DFT results

We ran PET-OMAD-S (machine-learned potential) on rhombohedral ordered Ge₀.₄Si₀.₆ in R3̄m (+1.5% biaxial strain in the (11-20) plane) and found that its strain energy per atom is 4.887 meV/atom and its mean in-plane stress σ∥ (positive = tensile) is 2.411 GPa.

We ran BKS (force field) on alpha-quartz SiO2 in P3221 (+0.75% uniaxial strain along [0001]) and found that its strain energy per atom is 0.229 meV/atom and its σ_uniaxial (tensile > 0) is 0.759 GPa.